{"formula": "the reaction Al(Me-amd)(C2H5)* → Al(Me-amd)* + C2H5* on Al/Ni-terminated NiAl(110)", "case": "Me-amd: N,N'-dimethylacetamidinate", "xc": "optB88-vdW//rev-vdW-DF2", "remark": "this method puts whole depositions too far uphill", "energy of reaction with all species adsorbed separately [eV]": 0.67}
{"formula": "La/Y co-doped ZrO2 (6.25/6.25 cat.%, antipolar o-phase, Pbca) with 3.12% of its O sites vacant for charge balance", "case": "fully relaxed, single Zr28La2Y2O62 SQS", "xc": "r2SCAN+rVV10", "remark": "not checked against measurements; the polar phase is strongly distorted", "energy referenced to the polar Pca21 structure [meV per formula unit]": 1.1}